Computed values

formula  symmetry  case  method  remark  result
Ti-Ta-Nb-Co compound TiTaNbCo9  #99  biaxially strained by -1.6% in the (100) plane  MACE-MPA-0 (machine-learned potential)  -  E_strain 5.713 meV per atom; mean biaxial stress (tension positive) -4.859 GPa
TaMoS2Se2  #187  biaxially strained by +1.5% in the (0001) plane  PBE+D3(BJ)  -  E_strain 5.875 meV per atom; mean biaxial stress (tension positive) 3.431 GPa
V3Co2NiSi3  P3m1  +1.6% uniaxial strain along [1-100]  MACE-MPA-0 (machine-learned potential)  -  E_strain 1.342 meV per atom; stress along the uniaxial loading direction (positive for tension) 1.960 GPa
hafnium zirconium titanium oxide (HfZr2TiO8)  #21  +3.6% biaxial (001) strain at constant perpendicular cell length  PW91  -  E_strain 38.03 meV per atom; mean biaxial stress (tension positive) 11.48 GPa
VCrCl6  -  sheet, +1% uniaxial strain in its plane, at right angles to a shortest lattice vector, other dimensions held  PET-OMat-S (machine-learned potential)  -  E_strain 0.420 meV per atom; σ_2D (uniaxial, tensile positive) 0.322 N/m
In6AlP4As3  #160  uniaxially strained by +1% along [0001], zero transverse strain  DFT-PBEsol  -  E_strain 0.945 meV per atom; stress along the uniaxial loading direction (positive for tension) 1.190 GPa
kagome LuMn6Sn6  #191  +2% biaxial (0001) strain at constant perpendicular cell length  MACE-MPA-0 (machine-learned potential)  -  E_strain 6.955 meV per atom; mean biaxial stress (tension positive) 2.882 GPa
SnSiS2Se2  -  ultrathin sheet, biaxial in-plane strain ε = +1.2%  DFT-PBEsol  -  E_strain 3.165 meV per atom; avg. in-plane σ_2D (tension > 0) 1.219 N/m
In2Al2PAs3  #8  -0.8% [010] uniaxial strain  DFT-PBEsol  -  E_strain 0.464 meV per atom; stress along the uniaxial loading direction (positive for tension) -0.744 GPa
Fe-Co-Pt compound Fe4Co3Pt  #65  uniaxially strained by +2% along [010], zero transverse strain  EAM (force field)  -  E_strain 3.607 meV per atom; stress along the uniaxial loading direction (positive for tension) 4.951 GPa
LuTiO3Cl  C2/m  +1.6% biaxial strain in the (010) plane, other dimensions held  PET-MAD-S 1.6 (machine-learned potential)  -  E_strain 4.543 meV per atom; mean biaxial stress (tension positive) 3.063 GPa
alpha-SnO  -  -3.6% biaxial (001) strain at constant perpendicular cell length  PBE+D3(BJ)  doubtful  E_strain 27.63 meV per atom
Ti2Nb5  C2/m  -2% biaxial strain in the (001) plane  MACE-MPA-0 (machine-learned potential)  -  E_strain 4.102 meV per atom; mean biaxial stress (tension positive) -1.901 GPa
BN  -  ultrathin sheet, biaxial in-plane strain ε = +2.4%  DFT-r2SCAN  -  E_strain 33.30 meV per atom; avg. in-plane σ_2D (tension > 0) 7.904 N/m
K3CO3F  R-3c  +1% biaxial strain in the (10-10) plane  MACE-MPA-0 (machine-learned potential)  -  E_strain 0.457 meV per atom; mean biaxial stress (tension positive) 0.416 GPa
sellaite (MgF2)  -  biaxially strained by -2.4% in the (001) plane  PET-OMAD-S (machine-learned potential)  -  E_strain 7.588 meV per atom; mean biaxial stress (tension positive) -4.739 GPa